{"compound": "CsH", "space_group": "Pm-3m, cubic", "system": "(111)-plane biaxial strain: +2%", "method": "PBEsol", "electron effective mass m* [m_e]": 0.38}